r²SCAN gives Zn3HgS2Se2 [C2] (remark: doubtful: it includes the strain energy of another functional's geometry) an energy relative to the composition-weighted average of Hg2SSe and Zn2SSe in their I-42d forms of 9.887 meV per atom.